Simulation summary

the study of a defect (r²SCAN, against HSE06's band edges) run on ordered In0.25Al0.75P (space group P-43m), Cr-for-In substitution (Cr_{In}) finished: mid-gap defect formation energy in the most favourable chemical-potential limit = 1.60 eV
the study of a defect (r²SCAN, against HSE06's band edges) run on Ga2Ti2O7 (space group P21/c), Sc on Ti's site finished: mid-gap defect formation energy in the most favourable chemical-potential limit = 0.88 eV